Calculated properties

Cu6CoGeS8 (space group F-43m) was studied in r²SCAN, where its elastic constant (C11) equals 110 GPa, its elastic constant (C12) equals 74.2 GPa and its elastic constant (C44) equals 37.6 GPa.

Within r²SCAN, HfTi2AgN (space group P4/mmm) is found to have a field gradient Vzz (Hf) of -25.2 ×10²¹ V/m², a field gradient's asymmetry (Hf) of 0.00, a quadrupole coupling size (Hf) of 2050 MHz, a highest NQR line (Hf) of 439 MHz, a field gradient Vzz (Ti) of -7.69 ×10²¹ V/m² and a field gradient's asymmetry (Ti) of 0.06.

Co4Ge5 (space group P2_1/m) was studied in r²SCAN, where its mean Bader charge (Co) equals -0.14 e and its mean Bader charge (Ge) equals 0.11 e.

Within r2SCAN+rVV10, CaAgBr4 (space group P21/c) is found to have a calculated least direct gap of 0.50 eV.